First-principles data

Compound & System & Functional & Remark & Base-10 logarithm of the per-site reverse rate constant in s⁻¹ at 300 °C and unit coverages \\
\hline
the reaction MoO2I2* → MoO2I* + I* on Mo(110) precovered with 8.9 C per nm² & 1.12 nm² cell & harmonic transition-state theory on r2SCAN+rVV10//rev-vdW-DF2 & the same calculation in rev-vdW-DF2 missed its lab check on clean surfaces' barriers; the surface itself rearranges; the layer rearranges into a higher form than its reference, and a lower one may exist; the layer has a lower arrangement that the search missed; may include a further rebuilding of the surface; the products may have a lower form, or attract & 13.0 \\
O$_{2}$* → 2 O* on EtCp-precovered Ru(0001) (1.9 EtCp/nm²) & 1.59 nm² surface supercell & harmonic transition-state theory on r2SCAN+rVV10//rev-vdW-DF2 & the same calculation in rev-vdW-DF2 missed its lab check on clean surfaces' barriers; no saddle, as the path falls straight to the products & -18.1 \\